First-principles data

| formula | space group | theory | result |
|---|---|---|---|
| VFeRuAl | F4̄3m, cubic | r2SCAN | G 144 GPa; Young's modulus of elasticity 362 GPa; Poisson ratio 0.25; density 7.89 g/cm³; bulk modulus under hydrostatic loading 245 GPa; universal elastic anisotropy index 0.01 |
| Ni₂Al₉ | P2₁/c, monoclinic | r2SCAN | formation energy -0.3 eV per atom |
| BaGeSi₃O₉ | P6̄c2, hexagonal | r2SCAN | in-plane electron effective mass m*ab 0.64 mₑ; me* along c 0.43 mₑ |
| U₃NiRu₂Al₃ | P6̄2m, hexagonal | r2SCAN | cell volume per atom 18 A^3/atom |